First-principles data

AcSeF (P6₃/mmc) was studied in HSE06, where its calculated smallest valence-to-conduction band separation at the same k-point equals 3.01 eV, its bandgap calculated with spin–orbit coupling (SOC) equals 2.81 eV and its calculated direct band gap with SOC equals 2.81 eV.

Na₂Pb₃NpSe₆ (C2/m) was studied in HSE06, where its calculated smallest valence-to-conduction band separation at the same k-point equals 1.69 eV.

Within HSE06, Cs₂CuHgBr₆ (I4/mmm) is found to have a calculated smallest valence-to-conduction band separation at the same k-point of 1.64 eV and a bandgap calculated with spin–orbit coupling (SOC) of 1.57 eV.

MgNiGe₂O₆ (C2/c) was studied in HSE06, where its calculated smallest valence-to-conduction band separation at the same k-point equals 4.09 eV.

Within HSE06, NaGeSe₂ (P2/m) is found to have a calculated smallest valence-to-conduction band separation at the same k-point of 1.11 eV and a bandgap calculated with spin–orbit coupling (SOC) of 1.09 eV.

Within HSE06, ErICl₂ (C2/m) (remark: 4f levels left out) is found to have a calculated smallest valence-to-conduction band separation at the same k-point of 4.71 eV, a bandgap calculated with spin–orbit coupling (SOC) of 4.30 eV and a calculated direct band gap with SOC of 4.51 eV.

Within HSE06, Cs₃DyY₂S₆ (C2/m) (remark: 4f levels left out) is found to have a calculated smallest valence-to-conduction band separation at the same k-point of 3.38 eV.

Na2LiCdBr5 (Cmc21) was studied in HSE06, where its calculated smallest valence-to-conduction band separation at the same k-point equals 4.27 eV and its bandgap calculated with spin–orbit coupling (SOC) equals 4.05 eV.

LiCaBiCl6 (P-31c) was studied in r²SCAN+rVV10, where its calculated smallest valence-to-conduction band separation at the same k-point equals 4.48 eV and its bandgap calculated with spin–orbit coupling (SOC) equals 3.33 eV.

Within HSE06, K₆Br₅Cl (C2/m) is found to have a calculated smallest valence-to-conduction band separation at the same k-point of 5.76 eV, a bandgap calculated with spin–orbit coupling (SOC) of 5.59 eV and a calculated direct band gap with SOC of 5.59 eV.

Within HSE06, K₂Mg₃F₈ (C2/m) is found to have a calculated smallest valence-to-conduction band separation at the same k-point of 8.84 eV and a bandgap calculated with spin–orbit coupling (SOC) of 8.71 eV.

BaSr2PbCl8 (Pmmm) was studied in HSE06, where its calculated smallest valence-to-conduction band separation at the same k-point equals 5.43 eV, its bandgap calculated with spin–orbit coupling (SOC) equals 4.55 eV and its calculated direct band gap with SOC equals 4.65 eV.

Within HSE06, BaSnH2Cl8 (P-1) is found to have a calculated smallest valence-to-conduction band separation at the same k-point of 4.09 eV, a bandgap calculated with spin–orbit coupling (SOC) of 3.97 eV and a calculated direct band gap with SOC of 4.09 eV.

ordered Rb₁.₅Li₀.₅MgCl₄ (P3̄m1) was studied in HSE06, where its calculated smallest valence-to-conduction band separation at the same k-point equals 6.41 eV and its bandgap calculated with spin–orbit coupling (SOC) equals 6.40 eV.

Within HSE06, CH₆N₂O₃ (Pbcn) is found to have a calculated smallest valence-to-conduction band separation at the same k-point of 6.96 eV and a bandgap calculated with spin–orbit coupling (SOC) of 6.71 eV.

Within HSE06, Tl₂VBr₂Cl₄ (C2/m) is found to have a calculated smallest valence-to-conduction band separation at the same k-point of 1.73 eV and a bandgap calculated with spin–orbit coupling (SOC) of 1.48 eV.